With HSE06, we obtain for the Ca–Sc complex (CaGa–ScGa) in wurtzite gallium nitride (charge +1, spin 1, about Cs symmetry, nucleus: Ga with 4 N at 1.93 to 1.95 Å, 4.66 Å from the atom with the most spin, mean of 2 alike) (remark: the isotropic part lacks core polarization) a ⁶⁹Ga isotropic hyperfine coupling of -5.58 MHz and an axial hyperfine coupling constant b of ⁶⁹Ga (with A∥ = a + 2b) of 1.63 MHz.